DFT results

hybrid DFT (HSE06) predicts that a (010)-oriented surface of Cu₂Fe₂Ge₄O₁₃ (space group P2₁/m) (terminated by a half-occupied layer of Cu, with Fe, 4 O, Ge₄O₅, 4 O, Fe, 2 Cu and Fe beneath, from the bulk band edges) has an electron affinity of 4.90 eV. hybrid DFT (HSE06) gives a (011)-oriented surface of NaGe₃P₃ (space group Pmc2₁) (Na-terminated, with P beneath, from the bulk band edges) an electron affinity of 3.06 eV. r²SCAN+rVV10 predicts that a (110)-oriented surface of C₆H₅Br₃Se (space group C2/c) (H-terminated, with H₂Br₂ beneath, from the bulk band edges) has an electron affinity of 4.80 eV. r²SCAN+rVV10 gives a (0001)-oriented surface of W₃MoS₈ (space group P6̄m2) (S-terminated, with W, S, S and Mo beneath, from the bulk band edges) an electron affinity of 4.37 eV. hybrid DFT (HSE06) gives a (102)-oriented surface of SrAgSF (space group P4/nmm) (AgF-terminated, with S beneath, from the bulk band edges) an electron affinity of 2.76 eV. DFT (r2SCAN) predicts that a (111̄)-oriented surface of Li₄Ca₂MgSi₂N₆ (space group C2/m) (Li-terminated, with LiCaN beneath, from the bulk band edges) has an electron affinity of 0.00 eV. hybrid DFT (HSE06) gives the (01-12) surface of Mg3N2 (space group R-3c) (ending in Mg over N, from the bulk band edges) an electron affinity of 2.41 eV. DFT (r2SCAN) predicts that a (110)-oriented surface of melilite-type distrontium zinc disilicate (Sr-terminated, with 2 O beneath, from the bulk band edges) has an electron affinity of 0.61 eV. DFT (r2SCAN) gives a (110)-oriented surface of AgZn₂AlS₄ (space group I4̄2m) (AgAlS₂-terminated, with S beneath, from the bulk band edges) an electron affinity of 3.75 eV. r²SCAN+U predicts that a (010)-oriented surface of double perovskite Y₂CoRuO₆ (terminated by a half-occupied layer of O, with a half-occupied layer of O and Y beneath, from the bulk band edges) has an electron affinity of 4.72 eV. hybrid DFT (HSE06) predicts that the (112) surface of CuInSiS4 (space group I-4) (ending in 2 S over S, from the bulk band edges) has an electron affinity of 4.38 eV. r²SCAN+rVV10 predicts that a (100)-oriented surface of SrCl₂·2H₂O (space group C2/c) (H-terminated, with Cl beneath, from the bulk band edges) has an electron affinity of 0.99 eV. hybrid DFT (HSE06) gives a (001)-oriented surface of BaPt₂S₃ (space group P4₁2₁2) (terminated by BaS₂ (out of BaS₃), with 2 Pt beneath, from the bulk band edges) an electron affinity of 2.26 eV. hybrid DFT (HSE06) predicts that a (101)-oriented surface of Ba₂Cu₂CoO₂S₂ (space group I4/mmm) (terminated by a half-occupied layer of Ba, with Cu beneath, from the bulk band edges) has an electron affinity of 1.73 eV. DFT (r2SCAN) gives a (001)-oriented surface of Ba₃Y₂Cu₂PtO₁₀ (space group C2/m) (terminated by a half-occupied layer of O, with Cu beneath, from the bulk band edges) an electron affinity of 3.73 eV. r²SCAN+rVV10 gives a (201)-oriented surface of Sr₃AlSb₃ (space group Cmce) (Sr-terminated, with Sb, Sr, Sb, Al, Sr, Sb and Sr beneath, from the bulk band edges) an electron affinity of 2.82 eV.